Calculated properties

isolated slab with 8 metal-atom layers built from bulk ferroelectric Pca21 Hf0.5Zr0.5O2 in the (011) orientation, polar axis c, Hf and Zr in alternate planes, at -1.5% biaxial strain, with 1 × (OH⁻ added on the positive face and H⁺ added on the negative face) per 36 Å² cell | one-shot HSE06 on r²SCAN+rVV10 orbitals and geometries (remark: not checked against measurements) | surface energy (mean of both faces, relative to the equally strained crystal and free H2O at 0 K): 1.06 J/m2 | energy relative to the bulk monoclinic (P21/c) phase without strain and free H2O at 0 K: 385.1 meV per cation | energy of the bulk counterpart under the same strain above the strain-free bulk P21/c phase: 83.9 meV per cation
free-standing (101) slab of monoclinic (P21/c) ZrO2 with 7 cation layers, pristine surface | r²SCAN+rVV10 (remark: not checked against measurements) | surface energy (mean of both faces): 1.93 J/m2 | energy above the bulk monoclinic (P21/c) polymorph: 713.0 meV per cation | absolute electrostatic potential energy difference between the vacuum regions on either side of the slab: 0.00 eV